Computed values

## IrV3O9 in C2/c, monoclinic, vanadium on the Ir site
r2SCAN with HSE06 band edges results
remark: further charges may be stable
unpaired electrons (charge +2): 0.00
unpaired electrons (charge +1): 1
unpaired electrons (charge 0): 2

## Ba2SiSe4 in P2_1/m, monoclinic, V_Ba, at (0.3, 0.25, 0.58) on a 2e lattice site
r2SCAN+rVV10 with HSE06 band edges results
unpaired electrons (charge +1): 1
unpaired electrons (charge 0): 0.00
unpaired electrons (charge -1): 1
unpaired electrons (charge -2): 0.00

## AgZn2GaO4 in I-42m, Ga vacancy
r2SCAN with HSE06 band edges results
remark: further charges may be stable
unpaired electrons (charge -1): 2

## α-GeSe in Pnma, Ga on Ge's site
r2SCAN+rVV10 with HSE06 band edges results
unpaired electrons (charge +1): 0.00
unpaired electrons (charge 0): 1
unpaired electrons (charge -1): 0.00

## wadsleyite (magnesium orthosilicate), V_Mg, site at 0 0 0, multiplicity 4, Wyckoff letter a
r2SCAN with HSE06 band edges results
remark: further charges may be stable
unpaired electrons (charge -1): 1
unpaired electrons (charge -2): 0.00

## monoclinic fergusonite lutetium niobate, F_O, Wyckoff site 8f, x = 0.17, y = 0.29, z = 0.66
r2SCAN with HSE06 band edges results
remark: further charges may be stable
unpaired electrons (charge +1): 0.00
unpaired electrons (charge 0): 1

## Sn2TeS3 in C2/m, monoclinic, Al_Sn, Wyckoff position 4i (0.25, 0, 0.5)
r2SCAN+rVV10 with HSE06 band edges results
unpaired electrons (charge 0): 1
unpaired electrons (charge -1): 0.00

## 2H-silicon carbide, Co_Si
r2SCAN with HSE06 band edges results
unpaired electrons (charge +1): 0.00
unpaired electrons (charge 0): 1
unpaired electrons (charge -1): 2
unpaired electrons (charge -2): 3

## inverse spinel zinc orthostannate in Imma, orthorhombic, Al_Sn
r2SCAN with HSE06 band edges results
remark: further charges may be stable
unpaired electrons (charge 0): 1
unpaired electrons (charge -1): 0.00

## monoclinic zinc metasilicate pyroxene, Al_Si
r2SCAN with HSE06 band edges results
remark: further charges may be stable
unpaired electrons (charge 0): 1
unpaired electrons (charge -1): 0.00

## rhombohedral lanthanum oxyfluoride, V_O
r2SCAN with HSE06 band edges results
remark: further charges may be stable
unpaired electrons (charge +2): 0.00
unpaired electrons (charge +1): 1
unpaired electrons (charge 0): 0.00

## Ba3Zr2O7 in I4/mmm, N on O's site, site 8g at 0 0.5 0.1
r2SCAN with HSE06 band edges results
unpaired electrons (charge +3): 2
unpaired electrons (charge +2): 1
unpaired electrons (charge +1): 0.00
unpaired electrons (charge 0): 1
unpaired electrons (charge -1): 0.00

## Ba2ZnN2 in I4/mmm, tetragonal, V_Zn
r2SCAN with HSE06 band edges results
unpaired electrons (charge +3): 1
unpaired electrons (charge +2): 2
unpaired electrons (charge +1): 1

## TaI2Cl2 in Immm, Se on Cl's site
r2SCAN+rVV10 with HSE06 band edges results
unpaired electrons (charge +1): 0.00
unpaired electrons (charge 0): 1
unpaired electrons (charge -1): 0.00

## CdAl4Sb4S in R3m, rhombohedral, S_Sb, site at 0 0 0.95, multiplicity 3, Wyckoff letter a
r2SCAN+rVV10 with HSE06 band edges results
remark: further charges may be stable
unpaired electrons (charge +1): 0.00
unpaired electrons (charge 0): 1

## K3Au3Sb2 in R-3m, interstitial H
r2SCAN+rVV10 with HSE06 band edges results
unpaired electrons (charge +1): 0.00
unpaired electrons (charge 0): 1
unpaired electrons (charge -1): 0.00

## AgScS2 in P-3m1, trigonal, Ag_Sc
r2SCAN with HSE06 band edges results
remark: further charges may be stable
unpaired electrons (charge 0): 2
unpaired electrons (charge -1): 1
unpaired electrons (charge -2): 0.00

## double perovskite lanthanum zinc titanate, Zn_Ti
r2SCAN with HSE06 band edges results
remark: further charges may be stable
unpaired electrons (charge 0): 2
unpaired electrons (charge -1): 1
unpaired electrons (charge -2): 0.00

## double perovskite Ba2ScTaO6, Ta_Sc
r2SCAN with HSE06 band edges results
unpaired electrons (charge +2): 0.00
unpaired electrons (charge +1): 1

## BaSiF6 in R-3m, As on Si's site
r2SCAN with HSE06 band edges results
remark: further charges may be stable
unpaired electrons (charge +1): 0.00
unpaired electrons (charge 0): 1
unpaired electrons (charge -1): 0.00
unpaired electrons (charge -3): 0.00

## K2NiF4-type dicalcium silicate, Li_Ca
r2SCAN with HSE06 band edges results
remark: further charges may be stable
unpaired electrons (charge 0): 1
unpaired electrons (charge -1): 0.00

## Sc2S3 in P-1, P on S's site, site 2i at 0.01 0.71 0.88
r2SCAN with HSE06 band edges results
unpaired electrons (charge +1): 0.00
unpaired electrons (charge 0): 1
unpaired electrons (charge -1): 0.00

## CaZrSi2O7 in C2, monoclinic, Ca_Zr
r2SCAN with HSE06 band edges results
unpaired electrons (charge -1): 1
unpaired electrons (charge -2): 0.00

## Ba3ZnON2 in P4/mmm, tetragonal, Ba_Zn
r2SCAN with HSE06 band edges results
unpaired electrons (charge +1): 1
unpaired electrons (charge 0): 0.00

## Na2CaZrSi2O7F2 in P21/c, Al on Zr's site
r2SCAN with HSE06 band edges results
remark: further charges may be stable
unpaired electrons (charge 0): 1
unpaired electrons (charge -1): 0.00

## C8H7KO2S in P21/c, H vacancy, site 4e at 0.34 0.21 0.29
r2SCAN+rVV10 with HSE06 band edges results
unpaired electrons (charge +1): 0.00
unpaired electrons (charge 0): 1
unpaired electrons (charge -1): 0.00

## Sr6Y2Al4O15 in C2, monoclinic, Zr_Y
r2SCAN with HSE06 band edges results
remark: further charges may be stable
unpaired electrons (charge +1): 0.00
unpaired electrons (charge 0): 1

## Sr2TeF2 in I4/mmm, S on F's site
r2SCAN with HSE06 band edges results
remark: further charges may be stable
unpaired electrons (charge 0): 1
unpaired electrons (charge -1): 0.00

## Cu2InAlTe4 in I-42m, Al vacancy
r2SCAN+rVV10 with HSE06 band edges results
unpaired electrons (charge 0): 1
unpaired electrons (charge -2): 1
unpaired electrons (charge -3): 0.00

## LiTlHPO3 in C2, monoclinic, V_Li
r2SCAN+rVV10 with HSE06 band edges results
remark: further charges may be stable
unpaired electrons (charge 0): 1
unpaired electrons (charge -1): 0.00
unpaired electrons (charge -2): 1

## MgGa4O7 in C2/c, monoclinic, Mn_Mg
r2SCAN with HSE06 band edges results
unpaired electrons (charge +2): 3
unpaired electrons (charge +1): 4
unpaired electrons (charge 0): 5

## Bi2ZnZrO6 in R3, rhombohedral, Nb_Zr
r2SCAN with HSE06 band edges results
unpaired electrons (charge +1): 0.00
unpaired electrons (charge 0): 1